Simulation summary

compound  system  theory  remark  result
ZnMe2 adsorbed on hydroxylated monoclinic HfO2(-111), with 2.3 terminal OH and 2.3 bridging OH per nm²  associative (non-dissociative) adsorption at 0.76 nm⁻²  HSE06-D3//r2SCAN+rVV10  not checked against measurements  adsorbate binding energy E<sub>b</sub> (more negative = stronger binding) -1.19 eV
Hf(OMe)4 adsorbed on α-cristobalite SiO2(101) with 2.4 OSiMe3 and 2.4 OH per nm²  associative (non-dissociative) adsorption at 0.61 nm⁻²  ωB97M-V//r2SCAN+rVV10  not checked against measurements; one of several forms of this termination; counts from the monomer, though the vapour can be largely dimers  adsorbate binding energy E<sub>b</sub> (more negative = stronger binding) -0.97 eV
Ru(cod)(CO)3 adsorbed on Ru(0001)  cod: 1,5-cyclooctadiene  rev-vdW-DF2  this method missed its lab check; a ligand is bound by another atom than usual  adsorption energy ΔE<sub>ads</sub> (exothermic negative) -4.11 eV; E<sub>form</sub> using solid Ru and CH<sub>4</sub>, H<sub>2</sub>O and H<sub>2</sub> gases as references 9.76 eV
atomic H adsorbed on fluorinated α-Al2O3(0001), with 15.3 bridging F per nm²  coverage of 0.73 × 10¹⁴ cm⁻²  HSE06-D3//r2SCAN+rVV10  not checked against measurements  adsorbate binding energy E<sub>b</sub> (more negative = stronger binding) -0.03 eV; E<sub>ads</sub> (vs. ½ H<sub>2</sub>) 2.23 eV
BF<sub>3</sub> on the 2×1 reconstructed Si(100) surface terminated by one H per dimer atom  associative (non-dissociative) adsorption at 0.85 nm⁻²  ωB97M-V//r2SCAN+rVV10  not checked against measurements  adsorbate binding energy E<sub>b</sub> (more negative = stronger binding) -0.23 eV
HfCl4 adsorbed on Mo(110), with half a layer of O in threefold hollows (2×1)  coverage 0.89 per nm², intact  rev-vdW-DF2  not checked against measurements; at best metastable, as a reacted form is lower in r2SCAN+rVV10  adsorbate binding energy E<sub>b</sub> (more negative = stronger binding) -2.06 eV
AlMe3 adsorbed on bare Ge(111), with adatoms and rest atoms (2×2)  coverage 0.60 per nm², intact  HSE06-D3//r2SCAN+rVV10  the same calculation in r2SCAN+rVV10 missed its lab check; counts from the monomer, though the vapour can be largely dimers; at best metastable, as a reacted form is lower in r2SCAN+rVV10  adsorbate binding energy E<sub>b</sub> (more negative = stronger binding) -1.09 eV
Si<sub>2</sub>Cl<sub>6</sub> on β-Si<sub>3</sub>N<sub>4</sub>(0001) with 6.0 F and 6.0 NH per nm²  associative (non-dissociative) adsorption at 0.67 nm⁻²  RPBE-D3//r2SCAN+rVV10  not checked against measurements  adsorbate binding energy E<sub>b</sub> (more negative = stronger binding) -0.48 eV
Si<sub>0.5</sub>Ge<sub>0.5</sub>(100) with OH on each dimer's Si and H on its Ge, on alternate sides of the row, with adsorbed SiCl<sub>4</sub>  associative (non-dissociative) adsorption at 0.82 nm⁻²  ωB97M-V//r2SCAN+rVV10  not checked against measurements; one random arrangement of the alloy  adsorbate binding energy E<sub>b</sub> (more negative = stronger binding) -0.40 eV